First-principles data

Formula & Space group & System & Method & Remark & Result \\
\hline
[Hf(C2H4NO2)2(OH)4]²⁻(aq) & - & pentagonal bipyramidal, singlet, ligand bound by 2 amine N and 1 carboxyl O; ligand, in any protonation state: glycinate & B3LYP-D4/C-PCM with no outer waters & - & highest harmonic wavenumber 3847 cm-1 \\
the second transition state in the aqueous cleavage of the Si-B bond of SiH2(OH)-BH3⁻ (a cluster model of boron-doped silicon) by acid hydrolysis with H3O⁺ & - & 3 further explicit waters, etchant at 1 mol/L, direct path with no adduct; at this point: Si-O forms and Si-B breaks & ωB97M-V/SMD//B3LYP-D4 & - & Si-B Wiberg bond order (bond to the leaving group) 0.27; intrinsic atomic orbital charge on the central Si 1.25 e; intrinsic atomic orbital charge on the leaving B -0.33 e; Si-O Wiberg bond order (forming bond) 0.14 \\
bare WC(0001), ending in W & - & ordered monolayer of the carboxylic acid C19H38O2 (R-COOH → RCOO* + ½ H2, R = octadecyl), 4.55 molecules per nm², 1 per cell & rev-vdW-DF2 & not checked against measurements & work function of the uncoated surface 5.14 eV \\
gas-phase dissociation Pt(CO)2(NMe3) → Pt(CO)2 + NMe3 & - & - & ωB97M-V//ωB97X-D3(BJ) & not checked against measurements & bond dissociation energy at 0 K 0.61 eV \\
Ru & P6_3/mmc, hexagonal & adsorbed atomic I on the (0001) surface, unreconstructed vicinal (01-19) surface with alternating A and B steps, mean terrace width 10.5 Å, I in an fcc site at the close-packed B step (triangular microfacet), bound to 2 step-edge and 1 terrace Ru atoms, one I per 8.1 Å of step length & RPBE on rescaled PBEsol geometries & not checked against measurements & energy relative to its best terrace site -0.20 eV \\
bare (110)-oriented tantalum surface & - & surface Ta atom (bonded to H and 10 Ta; 0.1 Å above the adsorbate-free surface's top heavy atom) beside reacted AlMe2Cl (split into C2H5Al (on Ta), H (on Ta) and Cl (on Ta)), at a coverage of 0.81/nm² & PBEsol ΔSCF on r²SCAN+rVV10 geometries & its lab check passed, but had no case like this; other products may be lower & core-level Ta 4f7/2 binding energy (from the Fermi level, calibrated to one measured line) 22.16 eV; core-level Ta 4f7/2 binding-energy shift (relative to the substrate's own line) 0.59 eV \\
amorphous form of Ga2O3 & - & Ga atom (with a share of the trapped electrons; neighbours O at 1.93, 1.99, 2.00 and 2.01 Å; nearest metal Ga at 2.54 Å; 2.54 Å from the defect) at interstitial H (charge -1; as a hydroxyl; nearest metals Ga at 2.4 Å, Ga at 2.5 Å, Ga at 2.7 Å, Ga at 2.7 Å and Ga at 2.8 Å) & r²SCAN & such values missed their lab check; a learned potential made the glass; metals trap two of the electrons & quadrupole coupling C_Q of ⁷¹Ga 21.9 MHz; field-gradient asymmetry η 0.67 \\
decomposition of adsorbed CHCCCC to adsorbed CHCCC and adsorbed atomic carbon on Al/Ru-terminated RuAl(110) & - & - & optB88-vdW//rev-vdW-DF2 & the same calculation in rev-vdW-DF2 missed its lab check & activation barrier from the adsorbed reactant 1.05 eV \\
amorphous SiO2 surface carrying 4.1 × 10¹⁴ OH/cm² & - & band of the O-H stretch of hydrogen-bonded OH bonded to Si (the higher in wavenumber of 2 such; one mode per cell) at the reacting site after the step O-H* + Si(nPr)(OMe)3 → O-Si(OMe)3* + C3H8, in-plane cell area of 1.5 nm² & rev-vdW-DF2 & not checked against measurements; one small patch, and a learned potential made the glass; the product may have lower forms & infrared intensity (per cell, field normal to the surface) 2.7 km/mol \\
amorphous Ga-Zn oxide (Ga:Zn = 1:1) & - & Ga atom (bonded to 5 O; 2.83 Å from the defect) at interstitial H (charge -1; as a hydroxyl; nearest metals Ga at 2.4 Å, Zn at 2.5 Å, Zn at 2.5 Å, Ga at 2.8 Å and Ga at 3.0 Å) & LAK on r²SCAN geometries & such values missed their lab check; a learned potential made the glass; metals trap two of the electrons & quadrupole coupling C_Q of ⁷¹Ga -15.1 MHz \\
Ge–N bond cleavage in GeF3-NH2 (a cluster model of the oxidized germanium nitride surface) by F⁻ in aqueous solution & - & microsolvated by 3 extra waters, 1 mol/L etchant, associative route & ωB97M-V/C-PCM//B3LYP-D4 & this method missed its lab check & Gibbs energy of the fourth transition state relative to the separated reactants (Ge-F forms, 25 °C) -39.8 kJ/mol; Gibbs energy of the fourth intermediate relative to the separated reactants (adduct, 25 °C) -116.3 kJ/mol; Gibbs energy of the fifth transition state relative to the separated reactants (Ge-N breaks, 25 °C) -49.8 kJ/mol; Gibbs energy of the product complex relative to the separated reactants (25 °C) -99.8 kJ/mol \\
ligand-exchange equilibrium [NbO(O2)2(H2O)2]⁻ + H2O2 ⇌ [Nb(O2)3(H2O)2]⁻ + H2O in water & - & ligand, in any protonation state: peroxide & ωB97M-V/SMD//B3LYP-D4 with 12 explicit outer waters & not checked against measurements, and ωB97M-V/SMD's mean absolute error on binding constants is 2.5 log units & log10 of the equilibrium constant at 25 °C 3.1; standard Gibbs energy of reaction at 25 °C -17.4 kJ/mol \\
parallel bilayer of CdI2-type CaBr2 with its upper layer shifted 1/6 of the cell's long diagonal from AbC CaB stacking & - & labels start at the bottom plane, capital letters mark anions, AbC AbC stacking sits at 1/3 & r²SCAN+rVV10 & not checked against measurements & energy relative to AbC AbC stacking 41.15 meV per unit cell; interlayer spacing between the facing atomic planes 3.619 Å \\
a-Al2O3 on a-In3GaZn2O8 & - & O atom (bonded to 2 Al at 1.84 to 2.01 Å and 2 In at 2.06 to 2.29 Å; 4.4 Å from the defect's centre; 0.6 Å into the amorphous In3GaZn2O8 from the interface) at an O vacancy (charge +2; 1.2 Å into the amorphous Al2O3 from the interface) in a stack & PBEsol ΔSCF on HSE06 geometries & atoms' shifts narrowly missed their lab check; one small model of the interface; includes a wider rearrangement of the stack & core-level O 1s binding-energy shift (relative to the mean line inside the amorphous In3GaZn2O8 without the defect) 0.80 eV; initial-state part of the O 1s shift (relative to the mean line inside the amorphous In3GaZn2O8 without the defect) 0.25 eV; final-state (screening) part of the O 1s shift (relative to the mean line inside the amorphous In3GaZn2O8 without the defect) 0.55 eV \\
rutile GeO2 & - & technetium at the germanium position, charge 0, spin 3/2, about D2h symmetry, nucleus: O with 3 Ge at 1.87 to 1.92 Å, 3.46 Å from the atom with the most spin, mean of 4 alike & DD-PBE0 on HSE06 geometries & - & isotropic ¹⁷O hyperfine coupling a -1.81 MHz; axial ¹⁷O hyperfine coupling b (A∥ = a + 2b) -0.30 MHz; quadrupole coupling eQVzz/h of ¹⁷O 8.05 MHz; net spin on the atom (in its Voronoi cell) 0.005 electrons \\
amorphous In-Zn oxide (In:Zn = 1:3) & - & Zn atom (bonded to 4 O; 3.05 Å from the defect) at interstitial H (charge +1; as a hydroxyl; nearest metals Zn at 2.4 Å, Zn at 2.4 Å, Zn at 2.6 Å, Zn at 2.6 Å and In at 2.6 Å) & LAK on r²SCAN geometries & such values missed their lab check; a learned potential made the glass; the sign means little, as η is near 1 & quadrupole coupling C_Q of ⁶⁷Zn 12.6 MHz \\
[Zr(C4H5NO4)(OH)2(H2O)2](aq) & - & pentagonal bipyramidal, singlet, ligand bound by 1 amine N and 2 carboxyl O; ligand, in any protonation state: L-aspartate & ωB97M-V/SMD//B3LYP-D4 with 12 explicit outer waters & - & total intrinsic atomic orbital charge on the outer waters -0.03 e \\
bixbyite (Ia-3) In2O3 with a hydroxylated (111) face carrying bridging OH at an areal density of 3.4 nm⁻² & - & surface O atom (bonded to In, and to W of the adsorbate; 0.6 Å above the adsorbate-free surface's top heavy atom) beside the adsorbed product of the step O-H* + WF6 → O-WF5* + HF, at a coverage of 0.56/nm² & r²SCAN on r²SCAN+rVV10 geometries & the product may have lower forms; less sure, as electrons probably drifted into a level that the hole pulls down & Bader charge of O (with the core hole, counting its charge) -0.63 e \\
Ni3Si & Pm-3m & Ir on Si's site, rich limits set by the pure elements or spontaneous vacancies, ignoring other compounds & PBEsol on r²SCAN geometries & not checked against measurements & solution energy (Ni-rich, Ir from bulk Ir) 1.09 eV; solution energy (Si-rich, Ir from bulk Ir) 3.20 eV \\
c-Si & - & substitutional antimony atom adjacent to a substitutional nitrogen atom, lowest-energy structure taken separately for each charge & r²SCAN & - & lowest principal value of the elastic dipole (positive if it expands the crystal) (charge 0) -13.7 eV; middle principal value of the elastic dipole (positive if it expands the crystal) (charge 0) -13.7 eV; highest principal value of the elastic dipole (positive if it expands the crystal) (charge 0) 7.6 eV \\
Y-substituted Pbca HfO2 (antipolar orthorhombic), Y/(all cations) = 6.25%, compensating O vacancy site fraction = 1.56% & - & coherent with the (001) plane of the polar phase at +2% biaxial strain, in its own most stable orientation, one SQS supercell (Hf30Y2O63) & r²SCAN+rVV10 & not checked against measurements & energy relative to the polar Pca21 film -23.9 meV per formula unit \\
pyridine adsorbed on Ge(100)-(2×1), with one SH and one H on each dimer, and every SH on the same side of the row & - & 0.78 intact molecules per nm² & r²SCAN+rVV10 & at best metastable, as a reacted form is lower in r2SCAN+rVV10 & net Bader charge on the adsorbate 0.09 e; vacuum level shift on adsorption -0.49 eV \\
θ-Al2O3 & C2/m & Ga on Al's site next to Si on Al's site, charge 0, spin 1/2, on the Al site with 4 O at a mean 1.77 Å and the Al site with 4 O at a mean 1.77 Å, about C1 symmetry, nucleus: Ga with 4 O at 1.84 to 1.95 Å, part of the defect, 2.56 Å from the atom with the most spin & PBEsol on HSE06 geometries & this charge is never the stable one; the isotropic part lacks core polarization & isotropic ⁶⁹Ga hyperfine coupling a 1735 MHz; axial ⁶⁹Ga hyperfine coupling b (A∥ = a + 2b) 40.5 MHz \\
wurtzite GaN & P6_3mc, hexagonal & sulfur at the nitrogen position adjacent to iron at the gallium position, charge 0, spin 2, about Cs symmetry, nucleus: Ga with 4 N at 1.91 to 1.97 Å, 3.15 Å from the atom with the most spin, mean of 2 alike & DD-PBE0 on HSE06 geometries & the isotropic part lacks core polarization & isotropic ⁶⁹Ga hyperfine coupling a 15.8 MHz; axial ⁶⁹Ga hyperfine coupling b (A∥ = a + 2b) 0.94 MHz \\